First-principles data

Task: estimate the DFT-r2SCAN result for cubic Mn2Fe21B6 (No. 225) (remark: the magnetic order is undecided).
Answer: magnetic moment 1.45 μB/atom

Q: What does r²SCAN+rVV10 give for monoclinic Li2SrI4 (No. 12)?
A: The calculated band gap is 4.46 eV.

Task: estimate the r²SCAN+rVV10 result for monoclinic TaNb3Se2 (No. 12).
Answer: formation energy -0.62 eV/atom

Task: estimate the DFT-r2SCAN result for tetragonal Ni31Si (No. 139).
Answer: shear modulus 104 GPa and Young's modulus 270 GPa

Q: What does r²SCAN+rVV10 give for Cs2AuBr5 (P4/mmm)?
A: The volume is 36.9 Å³/atom.

Q: What does DFT-r2SCAN give for trigonal Y9In3N2 (No. 164)?
A: The shear modulus is 44 GPa and the Young's modulus is 109 GPa.

Task: estimate the DFT-r2SCAN result for Pt3Ag2 (R-3m).
Answer: mean energy of a set of vacancies 1.04 eV

Q: What does DFT-r2SCAN give for monoclinic Sr2BN2I (No. 11)?
A: The bulk modulus is 37 GPa.

Task: estimate the DFT-r2SCAN result for orthorhombic InAlO2 (No. 33).
Answer: calculated band gap 1.32 eV

Q: What does DFT-HSE06 give for trigonal SrMg2N2 (No. 164)?
A: The calculated band gap is 2.97 eV.

Q: What does DFT-r2SCAN give for tetragonal HfCuSiAs (102) (No. 129)?
A: The work function is 4.23 eV.

Q: What does DFT-r2SCAN give for triclinic potassium dimolybdate (K2Mo2O7) (No. 2)?
A: The bulk modulus is 33 GPa.

Q: What does DFT-r2SCAN give for hexagonal Hf5CSb3 (No. 193)?
A: The bulk modulus is 130 GPa.

Q: What does HSE06+D3 give for tetragonal In2SnTe (No. 122)?
A: The magnetic moment is 0.00 μB/atom.

Q: What does DFT-HSE06 give for Mg4HgS5 (I-4)?
A: The volume is 23.3 Å³/atom.

Task: estimate the DFT-r2SCAN result for hexagonal Y5Ge3 (0001) (No. 193) (alternative termination).
Answer: surface energy 1.20 J/m2